With MS2, we obtain for FrCs3Pt2H4 (Amm2, no. 38) an energy of mixing from Fr2PtH2 and Cs2PtH2 in the I4/mmm structure of 0.070 meV/atom.